Simulation summary

CsTiBr3 (cesium titanium bromide) (space group C2/m, #12), (20-1) face, terminated by half a plane of Br, with Ti beneath, from the bulk band edges
functional: r2SCAN+U+rVV10
ionization energy: 5.4 eV

MgHgCd2S4 (magnesium mercury cadmium sulfide) (space group I-42m, #121), point defect v_Mg, under the most favorable growth conditions for the defect
functional: r2SCAN+rVV10 with HSE06 band edges
remark: further charges may be stable
formation energy with Fermi level in mid gap: 1.90 eV

BiSbTe3 (space group P2/m), Ti on Bi's site
functional: r2SCAN+rVV10 with HSE06 band edges
zero phonon line (electron capture at charge +1): 0.33 eV
relaxation energy (electron capture at charge +1): 0.10 eV
emission peak if radiative (electron capture at charge +1): 0.23 eV
emission width at 300 K (electron capture at charge +1): 0.17 eV

NbIrSi (niobium iridium silicide) (space group Pnma, #62), (100) face, Nb-terminated, with Ir beneath
functional: r²SCAN
tensile surface stress averaged over directions: -0.7 N/m

BN (boron nitride) (space group F-43m, #216), Si_B–Si_B pair
functional: r²SCAN
lowest energy found relative to the nearest pair (charge +2, 3.61 Å apart): -0.30 eV

BaAg2O2 (space group I41/amd), F on O's site, in equilibrium with the phases into which the crystal would decompose
functional: r2SCAN with HSE06 band edges
formation energy with Fermi level in mid gap: 2.15 eV

ordered MgTe0.25Se0.75 (space group R3m, #160), point defect Te_Se, Wyckoff site 3a, (x, y, z) = (0, 0, 0.55), atomic chemical potentials minimizing the defect formation energy
functional: r2SCAN+rVV10 with HSE06 band edges
formation energy with Fermi level at valence band top (charge 0): -0.04 eV

Nb2Rh2GaSb (niobium rhodium gallium antimonide) (space group I-42d, #122), (101) face, terminated by half a plane of Rh, with NbSb, Rh and NbGa beneath
functional: r²SCAN
work function: 4.1 eV